La4H3FCl8 in Imm2, orthorhombic was studied in rVV10, where its shear modulus (VRH average) equals 17.39 GPa, its VRH-averaged elastic modulus E equals 43.82 GPa, its frequency of the highest optical mode at Γ in the computed cell equals 1139 cm-1, its formation energy referenced to the P63/mmc phases of LaHCl2 and LaFCl2 equals 2.815 meV per atom and its isotropic Poisson ratio (VRH) equals 0.260.
Within HSEsol, a BaSn2Ge2(100) slab in I4/mmm, tetragonal (9.8 Å film) (remark: doubtful: it includes the strain energy of another functional's geometry) is found to have an E_surf of 0.4 J/m².
Ca-site Lu (Lu_Ca) (12-fold site) in Ca3Au2Zn2Sb4 in P-3m1, trigonal (1 in 9) was studied in r2SCAN+SOC, where its N(E) within ~0.4 eV of EF equals 0.259 states/eV per atom.
Within r2SCAN meta-GGA, Mg7YZn5 in C2 is found to have an a-axis lattice constant of 10.90 angstrom, a lattice constant b of 9.648 angstrom and a lattice constant c of 5.378 angstrom.
Au3Sn2Sb2 in C2/m, monoclinic was studied in BLYP, where its N(E) within ~0.2 eV of EF equals 0.418 states/eV per atom.
Within PET-OMat-S (machine-learned potential), neutral H at an interstitial site (H_i) in CaSc2In9 in P4/mmm, tetragonal (24-atom cell, from the pure elements) is found to have a formation energy E_f of 0.4 eV.
Vanadium-site Ta (Ta_V) (site 3 of 3) in V10Si6C in P-31m, trigonal (1 in 20) was studied in optB88-vdW, where its N(E) within ~0.4 eV of EF equals 0.701 states/eV per atom.
A neutral Al vacancy (next to 10 Al and 1 Co) in FeCoAl12 in Amm2 (28-atom cell) was studied in r2SCAN meta-GGA, where its average outward relaxation of the first-neighbor shell around the defect equals -0.085 angstrom and its maximum atomic displacement in the host lattice equals 0.280 angstrom.